Computed values

Task: estimate the DFT-PBEsol result for Br6CsV in C2/m.
Answer: crystal density 4.099 g/cm3, mean nearest-neighbour distance 2.572 Å, lattice parameter a 10.65 Å, b-axis length 7.135 Å, c-axis length 8.720 Å and conventional unit cell angle β 125.8 °

Q: What does DFT (r2SCAN) give for NiPtSb2 in P-3m1?
A: The crystal density is 10.88 g/cm3, the mean nearest-neighbour distance is 2.649 Å, the lattice parameter a is 4.061 Å, the c-axis length is 5.312 Å and the mean Sb-site bond distance (CN = 6) is 2.696 Å.

Measurements on unstrained AlN (hexagonal, P63mc) find a density of 3.28 g/cm³.
Task: estimate the DFT (r2SCAN) result for AlN in Fm-3m (+1.2% biaxial strain in the (001) plane).
Answer: crystal density 4.086 g/cm3, mean nearest-neighbour distance 1.999 Å, smallest first-neighbour distance of aluminum 1.999 Å, maximum distance from Al to its first-shell neighbors 2.041 Å and out-of-plane strain ε⊥ for the (001) orientation -0.874 %

Task: estimate the DFT-PBEsol result for S3W in P4/ncc.
Answer: crystal density 4.820 g/cm3, mean nearest-neighbour distance 2.196 Å, lattice parameter a 5.790 Å, c-axis length 11.51 Å and avg. 1NN shell distance (S site) 2.263 Å

Q: What does DFT (r2SCAN) give for Ga2S6Sr3 in I4/mmm?
A: The crystal density is 3.753 g/cm3, the mean nearest-neighbour distance is 2.516 Å, the lattice parameter a is 4.673 Å, the c-axis length is 24.10 Å and the avg. 1NN shell distance (S site) is 2.390 Å.

Q: What does hybrid DFT (HSE06) give for Li2InAlSe3S in Cm?
A: The crystal density is 3.745 g/cm3, the mean nearest-neighbour distance is 2.386 Å, the lattice parameter a is 7.896 Å, the b-axis length is 7.994 Å, the c-axis length is 7.137 Å and the conventional unit cell angle β is 123.3 °.

Q: What does DFT (r2SCAN) give for LaTeF in P63/mmc?
A: The crystal density is 6.492 g/cm3, the mean nearest-neighbour distance is 2.782 Å, the lattice parameter a is 4.311 Å, the c-axis length is 9.074 Å and the mean Te-site bond distance (CN = 12) is 3.368 Å.

Q: What does DFT (r2SCAN) give for CaMg4Si2Sn2Sr in Amm2?
A: The crystal density is 3.485 g/cm3, the mean nearest-neighbour distance is 2.845 Å, the lattice parameter a is 6.468 Å, the b-axis length is 6.472 Å, the c-axis length is 11.80 Å and the mean Si-site bond distance (CN = 5) is 2.711 Å.

Task: estimate the DFT (r2SCAN) result for BaF2MgS in P4mm.
Answer: crystal density 4.171 g/cm3, mean nearest-neighbour distance 2.325 Å, lattice parameter a 4.228 Å, c-axis length 5.161 Å and mean Ba-site bond distance (CN = 8) 2.933 Å

Task: estimate the DFT (r2SCAN) result for ordered Al0.5Ga0.5N in Pmc21.
Answer: crystal density 4.747 g/cm3, mean nearest-neighbour distance 1.902 Å, lattice parameter a 3.147 Å, b-axis length 5.442 Å, c-axis length 5.095 Å and mean Ga-site bond distance (CN = 4) 1.953 Å

Task: estimate the DFT (r2SCAN) result for C3SiTa4 in Pmm2.
Answer: crystal density 12.63 g/cm3, mean nearest-neighbour distance 2.266 Å, lattice parameter a 3.035 Å, b-axis length 6.475 Å, c-axis length 5.273 Å and mean Ta-site bond distance (CN = 6) 2.378 Å

Task: estimate the DFT (r2SCAN) result for Mg3Pd4Ta in P4/mmm.
Answer: crystal density 8.968 g/cm3, mean nearest-neighbour distance 2.748 Å, lattice parameter a 2.956 Å, c-axis length 14.40 Å and mean Ta-site bond distance (CN = 14) 2.979 Å